Calculated properties

## gas-phase reaction TiCp(OMe)3 → TiCp(OMe)2 + OMe
a collision-limit estimate on r²SCAN-D4//PBE0-D3(BJ) results
remark: not checked against measurements
log10 of an upper bound on the high-pressure rate constant in s⁻¹ at 200 °C: -19.8
log10 of an upper bound on the high-pressure rate constant in s⁻¹ at 300 °C: -13.1
log10 of an upper bound on the high-pressure rate constant in s⁻¹ at 400 °C: -8.3

## Ca/Hf co-doped rocksalt AlN with 25% Ca and 25% Hf on the cation sites, zero stress, one Al24Ca12Hf12N48 special quasirandom structure (SQS)
DFT-LDA results
remark: not checked against measurements
a: 4.390 Å